Simulation summary

Q: What does r²SCAN give for In3GaPAs3 (Cm)?
A: The mean atomic volume is 26.3 Å³ per atom.

Task: estimate the PBEsol result for Cu4Fe3 (R3, #146) (biaxial ε∥ = +1.5%, (10-10) plane).
Answer: mean atomic volume 11.4 Å³ per atom